DFT results

Formula	Symmetry	Case	Method	Remark	Result
tetragonal NiCu$_3$	P4/mmm	(110) surface plane, slab thickness = 3.5 Å	hybrid DFT (HSE06)	doubtful: it includes the strain energy of another functional's geometry	surface energy 1.26 J m-2
tetragonal Mo$_2$RhPt	P4/mmm	neutral point defect Pt$_{Rh}$, supercell of 32 atoms	hybrid DFT (HSE06)	-	mean density of states in a window of roughly ±0.4 eV centred on E$_F$ 0.515 states/eV per atom